Q: What does DFT (r2SCAN) give for a neutral Te-on-Sb antisite in Li3SbTe4 [P-43m] (32-atom cell)?
A: The M_tot per cell is 1 μ_B and the max. atomic spin moment ms is 0.126 μ_B.

Q: What does rSCAN give for the point defect N_O (site 3 of 3) in Ta2O5 [Cmmm] (20% N)?
A: The M_tot per cell is 1 μ_B and the max. atomic spin moment ms is 0.299 μ_B.